Simulation summary

hcp aluminum in P63/mmc, Co_Al center, 1 of 36 replaced by DFT-PBEsol (remark: doubtful) => electronic DOS in a window of about ±0.4 eV centered on the Fermi energy 0.407 states/eV per atom
La4PdSeSO in P-1 by DFT-PBEsol => mass density 6.906 g/cm^3, average nearest-neighbor distance ⟨dNN⟩ 2.771 Å, lattice constant a 8.028 Å, b 8.120 Å, unit cell dimension c 8.140 Å, avg. distance from S to its 6 NNs 2.835 Å
YRuIrSi2 in I-4m2, neutral V_Y center, 25-atom cell, μi = μi(pure element) by SG4 (remark: doubtful: it includes the strain energy of another functional's geometry) => energy of formation 5.43 eV
ordered NbSe1.5Te0.5 in P-6m2, As_Te center, 1 of 6 replaced by rVV10 => substitution energy E_sub 0.51 eV
YSc2N3 in Cmcm, (100) facet, 11.4 Å thick film by TASK => electron affinity χ 1.36 eV
NaAlSe2 in I-42d, (110) facet, 7.0 Å thick film by DFT-r2SCAN => specific surface energy 0.48 J/m^2
Ti2PtPdGa2 in P-6m2 by DFT-r2SCAN => electronic DOS in a window of about ±0.4 eV centered on the Fermi energy 0.641 states/eV per atom
FrLiZnPo2 in I-4m2 by DFT-HSE06 => lattice constant a 4.631 Å, unit cell dimension c 16.29 Å